DFT results

crystal & case & theory & remark & result \\
\hline
hydroxylated (0001) surface of α-quartz SiO2 with 9.7 geminal Si-OH groups per nm² & etch step (*O)2SiF(OH) + HF(g) → (*O)2SiF2 + H2O(g) (HF replacing OH), 1.44 nm² supercell & HSE06-D3(BJ)//r2SCAN+rVV10 with a ωB97M-V cluster correction & not checked against measurements & E_ads = E(surface + reactant) − E(surface) − E(reactant) -0.49 eV; relative energy of the separated products (separated reactants = 0) 0.11 eV; reaction energy before product desorption (relative to isolated reactants) -0.14 eV; desorption energy of the gas-phase product 0.25 eV \\
bare Si(001)-2×1 surface & reaction PCl3(g) → PCl2* + Cl* (dissociative adsorption; the two halves go to opposite ends of two neighbouring dimers) at whichever two nearby dimer atoms give the lowest path (bare Si and bare Si), surface cell area 2.36 nm² & RPBE//r2SCAN+rVV10 & not checked against measurements & adsorption energy before reaction, E(adsorbed) − E(separated) 0.02 eV; E(product) − E(separated reactants) -1.80 eV; reaction energy relative to the separated reactants, product at the best site found -2.02 eV \\